Sr$_3$Nb$_2$As$_4$ (#14) was studied in r²SCAN, where its calculated bandgap equals 0.1 eV. Zr$_3$Os$_4$Zn (#229) was studied in r²SCAN, where its calculated bandgap equals 0.0 eV. bromine trifluoride (BrF$_3$) (#36) was studied in r2SCAN+rVV10, where its calculated bandgap equals 2.8 eV. Within r2SCAN+rVV10, Sn$_2$TeO$_6$ (#15) (spin polarization neglected) is found to have a calculated bandgap of 2.2 eV. Ag$_2$RhF$_6$ (#136) was studied in r²SCAN, where its calculated bandgap equals 0.0 eV. Within HSE, CuBO$_2$ (#122) is found to have a calculated bandgap of 2.9 eV. Within r²SCAN, zirconium oxysulfide (ZrOS) (#62) is found to have a calculated bandgap of 2.1 eV. Within r²SCAN, Al5B12 (P6/mmm) is found to have a calculated bandgap of 0.0 eV. Sc$_3$O$_5$ (#2) was studied in r²SCAN, where its calculated bandgap equals 3.7 eV. CaAl$_2$Te$_4$ (#125) was studied in HSE, where its calculated bandgap equals 2.0 eV. Ti$_6$VMn$_6$Fe$_2$Ga$_2$Si (#12) was studied in r²SCAN, where its calculated bandgap equals 0.0 eV. Y$_2$PtAs$_2$ (#166) was studied in r²SCAN, where its calculated bandgap equals 0.0 eV.